Within r²SCAN+rVV10, Ni3CuTe8 (space group P-3m1) is found to have an E_form of -0.2 eV/atom.

Within DFT (r2SCAN), RbF·H2O (space group C2/m) is found to have an E_form of -1.8 eV/atom.